[r2SCAN+rVV10] H-covered Ge(110) with one adatom bound to each topmost Ge, etch step (*Ge)(*GeH)Ge(OH)2 + H2O(g) → (*GeH)Ge(OH)3 + *GeH (H2O breaking the Ge-Ge back bond; once the site has reacted with 1 H2O), 1.36 nm² surface cell: length of the newly formed Ge–O bond in the product = 1.79 angstrom, length of the newly formed Ge–H bond in the product = 1.53 angstrom